| Formula | Space group | Case | Theory | Strain perpendicular to the (0001) plane [%] |
|---|---|---|---|---|
| trigonal YAlO3 (yttrium orthoaluminate) | P3m1, #156 | -1% biaxial strain in the (0001) plane | r²SCAN | 1.339 |